Computed values

formula & symmetry & theory & remark & ΔH$_{f}$ [eV atom⁻¹] \\
\hline
NaH3NBr & P21 & MACE-MPA-0+D3(BJ) (machine-learned potential) & - & -0.92 \\
trigonal LaYGeN$_{2}$O$_{2}$ & #156 & DFT (PBEsol) & - & -1.77 \\
tetragonal LaRu$_{12}$ & #139 & PET-OMat-S (machine-learned potential) & - & 0.20 \\
In2Te2ClBr & Cm & DFT-LDA & doubtful: it includes the strain energy of another functional's geometry & -0.63 \\